DFT results

H₃PO₄-mediated hydrolysis of the Si–Cl bond on halogen-etched silicon in aqueous media (cluster model: Si(SiH₃)₃–Cl), plus 3 explicit H2O, etchant conc. 1 M, proceeding associatively
functional: LC-ωPBE-D3(BJ)/SMD//B3LYP-D4
remark: this method missed its lab check; the change with temperature is unreliable
log10 of the Eyring rate per bond in s⁻¹ (80 °C, 1 mol/L of etchant): 5.4
log10 of the Eyring rate per bond in s⁻¹ (160 °C, 1 mol/L of etchant): 5.1

Si–Ge bond cleavage in SiH₂(GeH₃)-GeH₃ (a cluster model of SiGe) by OH⁻ in aqueous solution, plus 3 explicit H2O, etchant conc. 1 M, proceeding associatively
functional: ωB97M-V/C-PCM//B3LYP-D4
remark: this method missed its lab check; the change with temperature is unreliable; ωB97M-V's barriers for Ge and SiGe are far above those from measured etch rates
log10 of the Eyring rate per bond in s⁻¹ (80 °C, 1 mol/L of etchant): 4.8

the aqueous cleavage of the Si-Si bond of SiH(OH)-SiH2 in the ring SiH(OH)(SiH2)4 (a cluster model of amorphous silicon) by water, 3 further explicit waters, in pure water, direct path with no adduct
functional: LC-ωPBE-D3(BJ)/SMD//B3LYP-D4
remark: this method missed its lab check; the change with temperature is unreliable
log10 of the Eyring rate per bond in s⁻¹ (80 °C, in pure water): -3.4
log10 of the Eyring rate per bond in s⁻¹ (160 °C, in pure water): -2.1

the aqueous cleavage of the Si-C bond of Si(OH)3-CH2SiH3 (a cluster model of SiC or SiCO) by F⁻, 3 further explicit waters, etchant at 1 mol/L, associative path
functional: ωB97M-V/C-PCM//B3LYP-D4
remark: this method missed its lab check; the change with temperature is unreliable
log10 of the Eyring rate per bond in s⁻¹ (80 °C, 1 mol/L of etchant): -7.4

the aqueous oxidation of the Ge-H bond of GeH(SiH3)2-H (a cluster model of SiGe) by H2O2, 3 further explicit waters, etchant at 1 mol/L, one-step oxidation
functional: ωB97M-V/C-PCM//B3LYP-D4
remark: this method missed its lab check; the change with temperature is unreliable; B3LYP-D4 and ωB97M-V disagree, so the saddle may be misplaced; probably too high, as this functional overestimates saddles with a long O-O bond; ωB97M-V's barriers for Ge and SiGe are far above those from measured etch rates
log10 of the Eyring rate per bond in s⁻¹ (80 °C, 1 mol/L of etchant): -13.6

aqueous Hf(OH)₃-OHf(OH)₃ + HF + H₃O⁺ reaction (Hf–O cleavage, HfO₂ cluster model), with 3 extra waters treated explicitly, 1 mol L⁻¹ preassembled etchant, metal first coordinates the incoming group
functional: r²SCAN-D4/SMD//B3LYP-D4
remark: this method missed its lab check; the change with temperature is unreliable; the metal has fewer neighbors than in many solids, so may react far more easily than its film; the metal may hold too few waters; ωB97M-V's barriers on metals are below measured ones; forms with a further bridge, which can be much lower, were left out
log10 of the Eyring rate per bond in s⁻¹ (80 °C, 1 mol/L of preassociated etchant): 3.8

aqueous Ge(OH)₂F-OGe(OH)₃ + H₂O₂ reaction (Ge–O cleaved, etchant O–O bond preserved, GeO₂ cluster model), plus 3 explicit H2O, etchant conc. 1 M, proceeding associatively
functional: r²SCAN-D4/SMD//B3LYP-D4
remark: this method missed its lab check; the change with temperature is unreliable
log10 of the Eyring rate per bond in s⁻¹ (80 °C, 1 mol/L of etchant): 7.0

Si–Si bond scission by NH₂O⁻ in water for the silicon model cluster Si(OH)₃–SiH₃, plus 3 explicit H2O, etchant conc. 1 M, proceeding associatively
functional: DLPNO-CCSD(T)/CBS//B3LYP-D4 plus ωB97M-V/SMD solvation
remark: this method missed its lab check; the change with temperature is unreliable; B3LYP-D4 and ωB97M-V disagree, so the saddle may be misplaced
log10 of the Eyring rate per bond in s⁻¹ (80 °C, 1 mol/L of etchant): 6.0

aqueous cleavage of the Si-O bond of Si(OSiH3)2(SiH3)-OSiH3 (a cluster model of silicon's native oxide) by OH⁻, plus 3 explicit H2O, etchant conc. 1 M, proceeding associatively
functional: PBE0-D3(BJ)/SMD//B3LYP-D4
remark: this method missed its lab check; the change with temperature is unreliable
log10 of the Eyring rate per bond in s⁻¹ (80 °C, 1 mol/L of etchant): 3.7

hydrolytic cleavage of the Si–H bond in SiH(SiH₃)₂-H (a cluster representing silicon) in liquid water, microsolvated by 2 additional waters, in pure water, direct adduct-free channel
functional: r²SCAN-D4/SMD//B3LYP-D4
remark: this method missed its lab check; the change with temperature is unreliable
log10 of the Eyring rate per bond in s⁻¹ (80 °C, in pure water): -6.3
log10 of the Eyring rate per bond in s⁻¹ (160 °C, in pure water): -4.4

Cl⁻ attack on a Hf(OH)₃-OHf(OH)₃ cluster representing HfO₂ with Hf–O bond rupture in aqueous medium, 3 additional explicit water molecules, 1 M etchant, pathway in which the metal first binds the incoming group
functional: PBE0-D3(BJ)/SMD//B3LYP-D4
remark: this method missed its lab check; the change with temperature is unreliable; the metal has fewer neighbors than in many solids, so may react far more easily than its film; the metal may hold too few waters; ωB97M-V's barriers on metals are below measured ones; forms with a further bridge, which can be much lower, were left out
log10 of the Eyring rate per bond in s⁻¹ (80 °C, 1 mol/L of etchant): 4.3

Si–C bond hydrolysis of the low-k SiCOH model cluster Si(OH)F₂-CH₃ in liquid water, associative reaction in pure water with 3 more waters included explicitly
functional: LC-ωPBE-D3(BJ)/SMD//B3LYP-D4
remark: this method missed its lab check; the change with temperature is unreliable
log10 of the Eyring rate per bond in s⁻¹ (80 °C, in pure water): -12.5
log10 of the Eyring rate per bond in s⁻¹ (160 °C, in pure water): -9.4

the aqueous cleavage of the Si-N bond of Si(NHSiH3)3-NH2 (a cluster model of silicon nitride) by HF with acetic acid, 3 further explicit waters, etchant at 1 mol/L, its parts already together, associative path
functional: LC-ωPBE-D3(BJ)/SMD//B3LYP-D4
remark: this method missed its lab check; the change with temperature is unreliable; ωB97M-V's Si-N barriers are far below those from measured etch rates
log10 of the Eyring rate per bond in s⁻¹ (80 °C, 1 mol/L of preassociated etchant): 8.8

Ti–O bond scission in TiF₃-OTi(OH)₃, a molecular model of TiO₂, via acidic hydrolysis with H₃O⁺ in water, reactants plus 3 explicit H2O, etchant conc. 1 M, hydrolysis route
functional: r²SCAN-D4/SMD//B3LYP-D4
remark: this method missed its lab check; the change with temperature is unreliable; probably too high, as the hydronium must stay beside the bond; the metal has fewer neighbors than in many solids, so may react far more easily than its film; the metal may hold too few waters; ωB97M-V's barriers on metals are below measured ones; forms with a further bridge, which can be much lower, were left out
log10 of the Eyring rate per bond in s⁻¹ (80 °C, 1 mol/L of etchant): 4.9
log10 of the Eyring rate per bond in s⁻¹ (160 °C, 1 mol/L of etchant): 5.0

aqueous cleavage of the Si-Si bond of SiH(NH2)2-SiH3 (a cluster model of silicon-rich nitride) by HF2⁻, plus 3 explicit H2O, etchant conc. 1 M, proceeding associatively
functional: DLPNO-CCSD(T)/CBS//B3LYP-D4 plus ωB97M-V/SMD solvation
remark: this method missed its lab check; the change with temperature is unreliable; probably overstates the barrier, as another protonated group would leave first
log10 of the Eyring rate per bond in s⁻¹ (80 °C, 1 mol/L of etchant): 2.9

aqueous cleavage of the Si-H bond of Si(OSiH3)(SiH3)(OH)-H (a cluster model of silicon with oxygen) by HF2⁻, plus 3 explicit H2O, etchant conc. 1 M, proceeding associatively
functional: PBE0-D3(BJ)/SMD//B3LYP-D4
remark: this method missed its lab check; the change with temperature is unreliable
log10 of the Eyring rate per bond in s⁻¹ (80 °C, 1 mol/L of etchant): 4.1